DFT results

The (010) facet of ordered Mg0.25Cd0.75O [#38] (12.9 Å film) was studied in PET-MAD-S 1.6 (machine-learned potential), where its surface energy equals 0.90 J/m².

The (10-10) facet of Ni2HfSb [#194] (7.3 Å film) was studied in SevenNet-0 (machine-learned potential), where its surface energy equals 1.59 J/m².

Within DFT-LDA, the (101) facet of TiBrCl [#129] (10.8 Å film) is found to have a surface energy of 0.23 J/m².

Within PET-OMat-S (machine-learned potential), the (11-20) facet of NiCo2Si6 [#164] (7.5 Å film) is found to have a surface energy of 1.53 J/m².

The (11-20) facet of CrAgSe2 [#160] (3.8 Å film) was studied in GGA-PBE, where its surface energy equals 0.31 J/m².

The (100) facet of Ta3Hf2 [#12] (20.7 Å film) was studied in PET-OMAD-S (machine-learned potential), where its surface energy equals 1.88 J/m².

Within GGA-PBEsol, the (001) surface of FeB [Pnma] (4.0 Å film) is found to have a surface energy of 3.23 J/m².

Within PET-MAD-S 1.6 (machine-learned potential), the (001) facet of Bi2Li9Sb [#71] (7.0 Å film) is found to have a surface energy of 0.62 J/m².

Within MACE-MPA-0 (machine-learned potential), the (010) facet of GaInS3 [#8] (3.8 Å film) is found to have a surface energy of 0.27 J/m².

The (110) facet of Na2PS3 [#12] (11.1 Å film) was studied in LAK (remark: doubtful: it includes the strain energy of another functional's geometry), where its surface energy equals 0.24 J/m².

Within GGA-PBEsol, the (11-20) facet of ordered Mg0.5Zn0.5O [#156] (8.2 Å film) is found to have a surface energy of 1.25 J/m².

Within SCAN, the (010) facet of Ta2O5 [#65] (13.1 Å film) (remark: doubtful: it includes the strain energy of another functional's geometry) is found to have a surface energy of 0.82 J/m².

The (110) facet of C1b PtMnSb (6.5 Å film) was studied in GGA-PBE (remark: doubtful: it includes the strain energy of another functional's geometry), where its surface energy equals 0.98 J/m².

The (101) facet of Zn2GeS4 [#121] (4.7 Å film) was studied in GGA-PBE, where its surface energy equals 0.34 J/m².

The (11-20) surface of AgAuCuSn [P3m1] (8.4 Å film) was studied in GGA-PBEsol, where its surface energy equals 0.87 J/m².

The (11-20) facet of InAlYN3 [#156] (6.5 Å film) was studied in GGA-PBEsol, where its surface energy equals 1.66 J/m².

The (001) facet of ZnSrO2 [#62] (5.6 Å film) was studied in PET-OMat-S+D3(BJ) (machine-learned potential), where its surface energy equals 1.06 J/m².

Within PET-MAD-S 1.6 (machine-learned potential), the (100) surface of gamma-TiCu [P4/nmm] (9.4 Å film) is found to have a surface energy of 2.34 J/m².

The (111) facet of FeSr2H6 [#225] (12.9 Å film) was studied in GGA-PBE (remark: doubtful), where its surface energy equals 0.48 J/m².

The (110) surface of L10 AuCu [P4/mmm] (10.0 Å film) was studied in MACE-MPA-0 (machine-learned potential), where its surface energy equals 1.00 J/m².

The (010) surface of NbTaSi2 [Amm2] (9.8 Å film) was studied in PET-MAD-S 1.6 (machine-learned potential), where its surface energy equals 2.32 J/m².

Within GGA-PBE, the (100) facet of GaSc5N6 [#12] (6.8 Å film) is found to have a surface energy of 1.07 J/m².

Within GGA-PBE, the (100) facet of CoFeB2 [#31] (7.5 Å film) is found to have a surface energy of 2.99 J/m².

Within GGA-PBEsol, the (110) facet of orthorhombic tridymite (SiO2) [#20] (4.4 Å film) (remark: doubtful: it includes the strain energy of another functional's geometry) is found to have a surface energy of 0.56 J/m². Experimentally, SiO2 (phase not stated) has a mean surface energy of 0.2577 J/m² (powder, filler surface in air, sum of dispersion and polar components, gravimetric wetting measurement).

Within GGA-PBEsol, the (001) facet of NbTiN2 [#141] (10.7 Å film) is found to have a surface energy of 1.43 J/m².

The (100) facet of ordered Hf0.5Zr0.5O2 [#4] (10.1 Å film) was studied in GGA-PBEsol, where its surface energy equals 1.88 J/m².

Within r²SCAN, the (010) facet of PdAg2O2 [#71] (6.8 Å film) is found to have a surface energy of 0.95 J/m².

Within GGA-PBEsol, the (110) surface of Co2Pd [I4/mmm] (9.2 Å film) is found to have a surface energy of 2.31 J/m².

The (11-20) facet of ordered Mg0.5Zn0.5Te [#160] (8.8 Å film) was studied in CHGNet 0.3.0+D3(BJ) (machine-learned potential), where its surface energy equals 0.33 J/m².

Within r²SCAN, the (010) facet of Sn2Zr [#70] (9.7 Å film) (remark: doubtful: it includes the strain energy of another functional's geometry) is found to have a surface energy of 1.12 J/m².

Within DFT-LDA, the (100) surface of LaRhGe3 [I4mm] (6.6 Å film) (remark: doubtful: it includes the strain energy of another functional's geometry) is found to have a surface energy of 1.25 J/m².

Within GGA-PBEsol, the (100) surface of MgCdZn3Se5 [Imm2] (6.1 Å film) is found to have a surface energy of 0.44 J/m².